Task: estimate the SevenNet-0 (machine-learned potential) result for a Sb_S center in PtSSe (space group #12) (1 in 12) (remark: doubtful: it includes the strain energy of another functional's geometry).
Answer: substitutional energy -0.25 eV

Q: What does PBEsol give for ordered AlP0.4As0.6(010) surface (space group #8) (7.9 Å film)?
A: The surface energy γ is 0.86 J m-2.

Task: estimate the MACE-MPA-0 (machine-learned potential) result for MgHg2(100) surface (space group #139) (7.8 Å film).
Answer: surface energy γ 0.44 J m-2

Q: What does HSE06 give for a freestanding sheet of antimony(III) telluride (Sb2Te3) (space group #166) (2 layers)?
A: The ionization potential is 4.78 eV.

Task: estimate the PBE result for ScInGaN3 (space group #156).
Answer: directionally averaged hole effective mass (harmonic mean) 0.649 m_e

Task: estimate the PBE result for a B_Ge center (site 2 of 2) in SnGe2SiO8 (space group #44) (25% B) (remark: doubtful: the moment doesn't fit the electron count, so bands are partly filled on this k-mesh).
Answer: total spin magnetic moment of the cell 0.829 μB and maximum site-projected spin moment 0.126 μB

Q: What does MEAM (force field) give for Co4Pd3 (space group C2/m)?
A: The cell volume per atom is 12.8 A^3/atom.

Task: estimate the PBE result for Ba2WTeO8 (space group #82).
Answer: electron effective mass m* 1.01 m_e

Q: What does LDA give for Si2CN4(100) surface (space group #41) (8.3 Å film) (remark: doubtful: it includes the strain energy of another functional's geometry)?
A: The surface energy γ is 1.51 J m-2.

Task: estimate the LDA result for a neutral Va_Ge center (site 2 of 2) in ordered Ge0.2Si0.8 (space group #8) (30-atom cell, Si-rich) (remark: doubtful: it includes the strain energy of another functional's geometry).
Answer: formation enthalpy 3.66 eV

Task: estimate the rev-vdW-DF2 result for a Cl_Te center in Pt2SSe2Te (space group #156) (11.1% Cl) (remark: doubtful).
Answer: mean density of states in a window of roughly ±0.4 eV centred on E_F 0.282 states/eV per atom

Task: estimate the PBEsol result for the (100) surface of VWN2 (space group Imm2) (7.0 Å film).
Answer: electron work function 4.56 eV

Q: What does PBEsol give for a B_C center in ZrNbCN (space group #160) (14.3% B)?
A: The lattice parameter a is 3.192 Å, the cell length c is 15.72 Å, the avg. dopant–NN distance (6 neighbors) is 2.270 Å and the relative change in mean atomic volume is 0.688 %.

Q: What does AM05 give for an Au_Ni center in orthorhombic nickel monosilicide (space group #62) (25% Au)?
A: The mean density of states in a window of roughly ±0.4 eV centred on E_F is 0.369 states/eV per atom.

Task: estimate the PBE result for a neutral Zr_Nb center in Zr3NbC4 (space group #166) (32-atom cell, from the pure elements).
Answer: formation enthalpy -0.61 eV

Task: estimate the PET-OMat-S (machine-learned potential) result for PdPtGe (space group Pm).
Answer: K_0 165 GPa

Task: estimate the r²SCAN+SOC result for SrCu2Sb2(110) surface (space group #129) (6.8 Å film) (remark: doubtful: it includes the strain energy of another functional's geometry).
Answer: surface energy γ 0.64 J m-2

Q: What does WC give for a neutral Va_Ca center in 3R-calcium disilicide (under -1.2% of biaxial strain in the (0001) plane, 48-atom cell)?
A: The mean density of states in a window of roughly ±0.4 eV centred on E_F is 0.186 states/eV per atom.

Task: estimate the MACE-MPA-0 (machine-learned potential) result for Ge4Te3S (space group R3m).
Answer: K_0 33 GPa

Task: estimate the PBE result for a Se_Cl center in hexagonal lanthanum chloride (1 in 18).
Answer: substitutional energy 2.84 eV

Q: What does WC give for the (001) surface of Co (space group Fm-3m) (8.8 Å film)?
A: The mean density of states in a window of roughly ±0.2 eV centred on E_F is 1.207 states/eV per atom, the electron spin polarization in an energy window around E_F is -74.56 % and the maximum site-projected spin moment is 1.870 μB.

Q: What does rVV10 give for a neutral S_i center in TaWSSe3 (space group #156) (24-atom cell, from the pure elements)?
A: The formation enthalpy is 1.84 eV.

Q: What does PBE+D3(BJ) give for a neutral Ga_i center in In3GaSe3S (space group #156) (32-atom cell)?
A: The theoretical largest spacing between adjacent energy levels near the Fermi level is 0.557 eV and the theoretical HOMO-LUMO gap is 0.000 eV.

Q: What does r²SCAN+rVV10 give for a neutral Va_Bi center (10-fold site) in LuLaPt2Bi2 (space group #160) (24-atom cell)?
A: The mean density of states in a window of roughly ±0.4 eV centred on E_F is 0.206 states/eV per atom.

Q: What does PBE+D3(BJ) give for a freestanding sheet of 6R-tantalum disulfide (2 layers)?
A: The mean density of states in a window of roughly ±0.2 eV centred on E_F is 0.589 states/eV per atom.

Task: estimate the PBE+D3(BJ) result for WSeTe (space group P-3m1).
Answer: theoretical energy gap 0.54 eV

Q: What does HSE06@PBE give for the (100) facet of cesium strontium bromide (CsSrBr3) (space group #62) (12.6 Å film)?
A: The theoretical energy gap is 5.31 eV.

Q: What does LDA give for the (010) surface of ZrTi3N4 (space group C2/m) (4.6 Å film) (remark: doubtful: it includes the strain energy of another functional's geometry)?
A: The surface energy γ is 3.28 J m-2.

Task: estimate the PBEsol result for a Hf_Nb center in ordered Ta0.6Nb0.4C (space group #166) (25% Hf).
Answer: mean density of states in a window of roughly ±0.4 eV centred on E_F 0.307 states/eV per atom

Task: estimate the LDA result for a neutral Si_Ge center (site 4 of 5) in ordered Sn0.125Ge0.625Si0.25 (space group #160) (32-atom cell).
Answer: mean density of states in a window of roughly ±0.4 eV centred on E_F 0.078 states/eV per atom

Q: What does PBE+D3 give for In2Ga4P3Sb3 (space group #25)?
A: The mean density of states in a window of roughly ±0.4 eV centred on E_F is 0.046 states/eV per atom.

Task: estimate the HSEsol result for a sheet of HfSSe.
Answer: E_vac − E_CBM 5.06 eV